DFT results

Task: estimate the optB88-vdW//r²SCAN+rVV10 result for the reaction N-H* + Hf(NO3)4 → N-Hf(NO3)3* + HNO3 at a full inhibitor layer of acetic acid (bound by AcOH + NH2* → C2H3O2* + NH3; 4.3 per nm²) on amorphous Si3N4 with 4.3 NH2 and 4.3 NH per nm² (1.16 nm² cell) (remark: not checked against measurements; its edge-sharing tetrahedra may be unusually reactive; one patch of a glass that a learned potential made; the slab has a lower form).
Answer: reaction energy (from the separated reactants to the adsorbed products) 0.37 eV and reaction energy (from the separated reactants to the separated products) 0.52 eV

Q: What does transition-state theory with Eckart tunneling on PBE0-D3(BJ)//ωB97X-D3(BJ) give for the gas-phase ligand-exchange reaction Si(CH3)4 + AlCl3 → SiCl(CH3)3 + Al(CH3)Cl2 (remark: not checked against measurements)?
A: The log10 of the rate constant in cm³ molecule⁻¹ s⁻¹ (100 °C, high-pressure limit) is -28.3, the log10 of the rate constant in cm³ molecule⁻¹ s⁻¹ (200 °C, high-pressure limit) is -25.4, the log10 of the rate constant in cm³ molecule⁻¹ s⁻¹ (300 °C, high-pressure limit) is -23.5 and the log10 of the rate constant in cm³ molecule⁻¹ s⁻¹ (400 °C, high-pressure limit) is -22.1.